Q: What does r²SCAN give for an In atom (bonded to 6 O; 3.91 Å from the defect) at interstitial H (charge -1; as a hydroxyl; nearest metals In at 2.7 Å, In at 2.8 Å, In at 2.9 Å, In at 3.0 Å and In at 3.1 Å) in a-In2O3 (remark: such values missed their lab check, which had only other elements; a learned potential made the glass; it may ionize in a larger cell; metals trap two of the electrons, and in HSE06 such forms are almost never as stable as charge +1)?
A: The quadrupole coupling C_Q of ¹¹⁵In is 128 MHz and the field-gradient asymmetry η is 0.44.

Q: What does rev-vdW-DF2 give for a (211) slab of Mo3Si (trimolybdenum silicide) [Pm-3n] (outer planes as cut: Mo2Si2/Mo2/Mo2/Mo2Si2 at depths of 0.0/0.5/1.5/2.0 Å) (remark: not checked against measurements)?
A: The work function is 4.32 eV.

Task: estimate the HSE06 on r2SCAN geometries result for an O atom (bonded to 1 Ga and 3 Zn at 1.84 to 2.11 Å) in amorphous In-Ga-Zn oxide (In:Ga:Zn = 1:3:6) (defect-free, quenched sample 4) (remark: such values missed their lab check; a learned potential made the glass).
Answer: quadrupole coupling C_Q of ¹⁷O -3.62 MHz

Task: estimate the ωB97X-D3(BJ) result for gaseous Si(OMe)3(OPh) (name: trimethoxy(phenoxy)silane).
Answer: shortest Si-O distance (center to ligand) 1.626 Å, longest Si-O distance (center to ligand) 1.639 Å, smallest O-Si-O angle 106 degrees and largest O-Si-O angle 113 degrees

Task: estimate the HSE06 (partly with r2SCAN force constants) + T-matrix and Boltzmann transport result for a nickel interstitial in Si (silicon) (neutral charge state) (remark: the same calculation in r2SCAN missed its lab check; rough, as an atom is too loosely held to be harmonic).
Answer: lattice thermal conductivity at 300 K (1e17 defects/cm³) 173 W/(m K), lattice thermal conductivity at 300 K (1e18 defects/cm³) 169 W/(m K), lattice thermal conductivity at 300 K (1e19 defects/cm³) 146 W/(m K), lattice thermal conductivity at 300 K (1e20 defects/cm³) 81.2 W/(m K) and lattice thermal conductivity at 300 K (1e21 defects/cm³) 28.0 W/(m K)

Task: estimate the optB88-vdW//r2SCAN+rVV10 result for the reaction [C6H6N]* + MoCl5 → Cl* + [C6H6N]MoCl4 at a full inhibitor layer of aniline (bound by aniline + OH* → C6H6N* + H2O; 3.9 per nm²), less one molecule per cell, on a-Ta2O5 slab with 4.7 surface OH per nm² (lateral cell area: 1.27 nm²) (remark: not checked against measurements; one patch of a glass that a learned potential made; the separated products may be too high; the slab has a lower form).
Answer: reaction energy (from the separated reactants to the separated products) -0.16 eV

Q: What does PBEsol give for the L12 Al3Sc(111) / 2 atomic planes of rock-salt TiN(001) / L12 Al3Sc(111) junction (stack order bottom-up, domain matching of 3:10:3 surface cells, strains within 2.3%, close-packed directions coincident, electrodes aligned) (remark: the same calculation in r2SCAN missed its lab check; an idealized interface)?
A: The work of adhesion (between the TiN and the upper Al3Sc) is 1.45 J/m².

Task: estimate the RPBE//rev-vdW-DF2 result for the Rh adatom on Si-precovered Rh(211) (23.4 Si/nm²) (simulation cell of 1.07 nm² in the surface plane) (remark: the same calculation in rev-vdW-DF2 missed its lab check on clean surfaces; the surface itself rearranges; the layer rearranges into a lower form than its reference; an adsorbed state may be short-lived; the layer has a lower arrangement that the search missed).
Answer: formation energy (against Rh(s)) -1.66 eV and change in adsorption energy from the clean surface (positive if weaker) -1.99 eV

Q: What does RPBE + transition-state theory with r2SCAN vibrations give for a silicon self-interstitial in TiSi (titanium monosilicide) [Pnma] (remark: the same calculation in r2SCAN missed its lab check on diffusion in compounds)?
A: The log10 of the defect's own diffusion coefficient in cm²/s at 300 °C (along a) is -7.4.

Task: estimate the r2SCAN+rVV10//rev-vdW-DF2 result for the step in which adsorbed Al(CH3)3Cl and adsorbed Rh(PF3)2 react to give adsorbed Rh(CH3)(PF3)2 and adsorbed Al(CH3)2Cl on Al/Rh-terminated RhAl(110) (remark: the same calculation in rev-vdW-DF2 missed its lab check; a pose with a barely broken bond is lower; only an estimate, as no saddle converged; further bonds break past the saddle).
Answer: activation barrier from the separately adsorbed reactants 1.36 eV

Task: estimate the rev-vdW-DF2//r2SCAN+rVV10 result for the reaction 1/2 N2(g) → N(surface) on bare Ir(111) following nitrogen adsorption, 3.9 × 10¹⁴ cm⁻² N added (lateral cell area of 0.76 nm²) (remark: r2SCAN+rVV10 missed its lab check).
Answer: mean reaction energy (from zero up to this coverage) -0.16 eV and mean reaction energy (from 1.3 per nm² up to this coverage) -0.10 eV

Q: What does r2SCAN+rVV10 give for hydroxylated monoclinic HfO2(-111) (2.3 terminal OH and 2.3 bridging OH per nm²) with adsorbed SiF4 (non-dissociative adsorption, θ = 0.76 nm⁻²)?
A: The net Bader charge on the adsorbate is -0.01 e and the vacuum level shift on adsorption is 0.46 eV.

Q: What does RPBE at r2SCAN's lattice give for C on Si's site next to P on Si's site in β-Si3N4 [P63/m] (charge 0, C1 symmetry, local vibrational mode: the highest of 4, mainly a stretch of N-P)?
A: The harmonic wavenumber is 1270 cm-1.

Q: What does PBE0-D3(BJ)//ωB97X-D3(BJ) give for the gas-phase ion-pair formation e⁻ + SiH3(CH2SiMe3) → SiH2(CH2SiMe3)⁺ (rearranged) + H⁻ + e⁻ (remark: not checked against measurements)?
A: The thermochemical threshold energy at 0 K is 9.24 eV.

Task: estimate the r2SCAN+rVV10 result for an O atom (bonded to C, and to Ru of the surface; one of 3 alike) of intact adsorbed Mo(CO)6 on bare, unpassivated (110) RuAl (adsorbate coverage of 1.00 per nm²) (remark: at best metastable, as a reacted form is lower).
Answer: bond length O-C 1.23 Å, bond length O-Ru (to the surface) 2.19 Å and height above the adsorbate-free surface's top heavy atom 2.1 Å

Q: What does r2SCAN+rVV10 give for wurtzite Al0.75Sc0.25N with O on 6.25% of the anion sites and compensating vacancies on 2.08% of the cation sites ((0001) film at 0% biaxial strain, one quasi-random Al35Sc12N45O3 cell)?
A: The mean Bader charge of Al is 2.50 e, the mean Bader charge of Sc is 1.90 e, the mean Bader charge of N is -2.34 e and the mean Bader charge of O is -1.59 e.

Q: What does harmonic transition-state theory on rev-vdW-DF2 give for the decomposition of surface-bound MoO2I2 to surface-bound MoO2I and I on Mo(110) with 10.7 coadsorbed O atoms per nm² (simulation cell of 1.12 nm² in the surface plane) (remark: this method missed its lab check on clean surfaces' barriers; the layer rearranges into a higher form than its reference, and a lower one may exist; it may split as it lands; the layer has a lower arrangement that the search missed; the barrier may be far too high, as the path may not begin at the reactant's lowest pose; no saddle was found on the path)?
A: The log10 of the forward rate constant in s⁻¹ (200 °C) is 8.5, the log10 of the forward rate constant in s⁻¹ (300 °C) is 9.4 and the log10 of the forward rate constant in s⁻¹ (400 °C) is 10.0.

Q: What does LDA give for perovskite KTaO3 ((001) film at -2% biaxial strain, space group P4mm, pseudocubic axes a ≤ b) (remark: not checked against measurements)?
A: The lattice constant a is 3.878 Å, the lattice constant b is 3.878 Å, the lattice constant c is 4.013 Å, the volume per formula unit is 60.36 Å³ and the mean bond angle at the anions that join octahedra is 175.1 degrees.

Task: estimate the r²SCAN result for Ru substituting for Ti at the (011) twin boundary in C54 TiSi2 (0.88 solute atoms per nm², with a the shortest axis and c the longest) (remark: not checked against measurements; the solute's site lies off the boundary plane).
Answer: segregation energy from the same sort of site in bulk TiSi2 (negative if bound) (most stable site) 0.09 eV

Q: What does HSE06 ΔSCF on r2SCAN geometries give for an O atom (neighbours Ga at 1.85 Å (which has 4 O), Ga at 1.99 Å (5 O), In at 2.15 Å (6 O); 2.32 Å from the defect) at interstitial H (charge -1; as H on metal; nearest metals Ga at 1.6 Å, Ga at 2.0 Å, Ga at 2.4 Å, In at 3.1 Å and Ga at 3.2 Å) in amorphous In-Ga oxide (In:Ga = 1:5) (remark: not checked against measurements; a learned potential made the glass; usually not the lowest form at this charge; without the cell's charged background, about 0.2 eV higher per unit of positive charge)?
A: The core-level O 1s binding-energy shift (relative to its element's mean in the defect-free film) is -1.23 eV.

Q: What does ωB97M-V//ωB97X-D3(BJ) give for the gas-phase dissociation Ru(allyl)(cod)⁻ → Ru(cod) + allyl⁻ (cod: 1,5-cyclooctadiene) (remark: not checked against measurements)?
A: The dissociation energy at 0 K is 3.46 eV.

Task: estimate the rev-vdW-DF2 result for a subsurface H interstitial at the Ru(10-15) stepped surface (H in its lowest-energy position at depths up to 2.15 Å, 1.0 atoms nm⁻²).
Answer: height of H above the clean surface's top atoms -2.60 Å, distance from H to the nearest Ru 1.89 Å and Bader charge of H -0.16 e

Q: What does ωB97M-V/C-PCM//B3LYP-D4 give for the aqueous cleavage of the Si-N bond of Si(NH2)3-N(SiH3)2 (a cluster model of silicon nitride) by two HF (3 further explicit waters, etchant at 1 mol/L, its parts already together, associative path) (remark: this method missed its lab check; the change with temperature is unreliable; probably overstates the barrier, as another protonated group would leave first; another path, with a much lower barrier, may be taken instead; ωB97M-V's Si-N barriers are far below those from measured etch rates)?
A: The log10 of the Eyring rate per bond in s⁻¹ (80 °C, 1 mol/L of preassociated etchant) is 0.9.

Task: estimate the r2SCAN ΔSCF on r2SCAN+rVV10 geometries result for an O atom (in Cl2MoO2; bonded to Mo, and to Ga of the surface) of reacted MoO2Cl2 (split into ClMoO2 (on Ga and N) and Cl (on Ga)) on bare, unpassivated (10-10) GaN (adsorbate coverage of 1.01 per nm²) (remark: not checked against measurements; other products may be lower; less sure, as electrons probably drifted into a level that the hole pulls down).
Answer: core-level O 1s binding-energy shift (relative to O bonded to Mo in gaseous MoO2Cl2) -2.23 eV and final-state (screening) part of the O 1s shift (relative to O bonded to Mo in gaseous MoO2Cl2) -1.75 eV

Task: estimate the r2SCAN+rVV10//rev-vdW-DF2 result for W(C2H4)F5 adsorbed on W(110) (remark: the same calculation in rev-vdW-DF2 missed its lab check; a bond is so stretched that an adsorbate may be little more than its pieces).
Answer: formation energy (against W(s), CH4(g), HF(g) and H2(g)) -3.76 eV

Task: estimate the harmonic transition-state theory on rev-vdW-DF2 result for the reaction Co(iPr-amd)* → Co* + iPr-amd* on Al/Co-terminated CoAl(110) (iPr-amd: N,N'-diisopropylacetamidinate) (remark: this method missed its lab check on barriers; the program warned about an electronic state).
Answer: log10 of the forward rate constant in s⁻¹ (200 °C) 7.7, log10 of the forward rate constant in s⁻¹ (300 °C) 8.6, log10 of the forward rate constant in s⁻¹ (400 °C) 9.3 and log10 of the backward rate constant in s⁻¹ (300 °C, per site at unit coverages) 9.4

Q: What does r2SCAN ΔSCF give for an O atom (neighbours Zn at 1.85 Å (which has 3 O), Zn at 1.97 Å (5 O), In at 2.09 Å (5 O); 2.97 Å from the defect) at an O vacancy (charge +2; the missing O was bonded to 2 In, 1 Ga and 1 Zn; nearest metals Zn at 2.5 Å, In at 2.5 Å, Ga at 2.7 Å, In at 2.8 Å and Zn at 3.1 Å) in a-InGaZnO4 (remark: not checked against measurements; a learned potential made the glass; without the cell's charged background, about 0.2 eV higher per unit of positive charge)?
A: The core-level O 1s binding-energy shift (relative to its element's mean in the defect-free film) is -0.29 eV.

Q: What does r²SCAN give for the I2 stacking fault on (0001) in a random wurtzite Ga0.917Sc0.083N alloy (without segregation)?
A: The expansion normal to the fault is 0.028 Å.

Q: What does ωB97M-V/C-PCM//B3LYP-D4 give for the reaction of HCl with Si(OSiH3)2F–OSiH3 (model compound for SiO2) that cleaves the Si–O linkage in aqueous solution (reactants plus 3 explicit H2O, preformed etchant complex conc. 1 M, associative mechanism) (remark: this method missed its lab check)?
A: The Gibbs energy of the reactant complex relative to the separated reactants (25 °C) is 28.2 kJ/mol, the Gibbs energy of the intermediate relative to the separated reactants (adduct, 25 °C) is 84.7 kJ/mol, the Gibbs energy of the second transition state relative to the separated reactants (Si-O breaks and H transfer, 25 °C) is 92.2 kJ/mol and the Gibbs energy of the product complex relative to the separated reactants (25 °C) is 83.8 kJ/mol.

Q: What does scalar-relativistic MP2 give for the Rb–Ru pair (neutral atoms, isolated) (lowest potential curve found, separated-atom asymptote set to zero) (remark: not checked against measurements)?
A: The interaction energy (0.45 Å apart) is 3367.7 eV, the interaction energy (0.5 Å apart) is 2403.0 eV, the interaction energy (0.6 Å apart) is 1327.3 eV, the interaction energy (0.7 Å apart) is 795.5 eV, the interaction energy (0.8 Å apart) is 493.3 eV and the interaction energy (0.9 Å apart) is 305.9 eV.

Q: What does B2GP-PLYP-D3(BJ)//ωB97X-D3(BJ) give for gaseous BMe(NEtMe) (name: (ethylmethylamido)(methyl)boron) (remark: not checked against measurements; more diffuse functions might bind the anion more; the ion is at best metastable)?
A: The adiabatic electron affinity is -0.19 eV and the anion vertical detachment energy is 0.03 eV.

Task: estimate the PBEsol on rescaled r2SCAN geometries result for cleavage through a sheet of Sn on Cu sites in the (100) plane of Cu [Fm-3m] (3.92 Sn per nm² or 1 per 4 primitive cells of the plane, neutral cell, cut between atomic planes 1.79 Å apart) (remark: not checked against measurements).
Answer: change in the rigid work of separation per Sn atom (from the pure crystal's) -1.06 eV, peak traction (in rigid separation, estimated at r2SCAN's peak opening) 20.6 GPa and relative change in the peak traction (from the pure crystal's, estimated at r2SCAN's peak opening) -17.2 %